Simulation summary

compound	symmetry	system	functional	result	measured
O2SnZn	P-4m2, tetragonal	-	r2SCAN	formation enthalpy -1.1 eV/atom	-
MoS4Sn	P21/m, monoclinic	-1.5% biaxial strain in the (001) plane	vdW-DF-C09	calculated bandgap energy 0.0 eV	-
FeMgO3	R-3, rhombohedral	-2% uniaxial strain along [0001]	PBEsol	unit cell dimension a 4.925 Å; c-axis lattice parameter 13.30 Å; ρ_calc 4.570 g cm⁻³; mean nearest-neighbour (NN) spacing 1.894 Å; minimum first-shell distance around Fe 1.867 Å; distance from iron to the furthest atom in its first coordination sphere 1.876 Å	-
Pb2HfGeSi2N8	Cm	-	PBEsol	⟨d⟩ from the Pb site to its 6 NNs 2.262 Å	-
C14 Cr2Ta	-	at 10 GPa	PBEsol	unit cell dimension a 4.781 Å; c-axis lattice parameter 7.874 Å; ρ_calc 12.14 g cm⁻³; mean nearest-neighbour (NN) spacing 2.505 Å; minimum first-shell distance around Cr 2.344 Å; distance from chromium to the furthest atom in its first coordination sphere 2.437 Å	Cr2Ta (C14, P63/mmc) at ambient pressure: density 11.2 g/cm³; Cr2Ta (C14, P63/mmc) at ambient pressure: a = 4.925, c = 8.062 Å
BiLiO6SnTi	R3, rhombohedral	+1.5% uniaxial strain along [11-20]	HSEsol	calculated E_g^dir 3.678 eV	-
cubic SrHfO3	Pm-3m	-	SevenNet-0 (machine-learned potential)	G_Hill 96.44 GPa; modulus of elasticity (Hill average) 242.8 GPa; second-order elastic constant C11 337.0 GPa; second-order elastic constant C12 83.21 GPa; second-order elastic constant C44 80.17 GPa; ν_H 0.259	SrHfO3 (orthorhombic perovskite, Pnma): shear modulus 87.9 GPa (ceramic, 298 K, 91% dense, ultrasonic pulse-echo), Young's modulus 220 GPa (ceramic, 298 K, 91% dense, ultrasonic pulse-echo)
BrC2Sc3	P-3m1, trigonal	-	PBEsol	formation enthalpy -1.0 eV/atom	-